Simulation summary

HgBr2 (R-3m); r2SCAN+rVV10; crystal density 6.78 g/cm3; decomposition energy (negative if stable) 19 meV atom⁻¹; cohesive energy Ec 1.76 eV/atom; vs measured: HgBr2 (Cmc21): cohesive energy 109.1 kcal/mol (298 K); HgBr2 (rhombic, Cmc21): density 6.109 g/cm³ (298 K)
CdPtS3 (R-3); r²SCAN; crystal density 6.73 g/cm3; decomposition energy (negative if stable) 118 meV atom⁻¹; cohesive energy Ec 3.60 eV/atom